According to r2SCAN meta-GGA, BaNiZnGa2 [P4/mmm] has a volume per atom of 20.9 Å3/atom.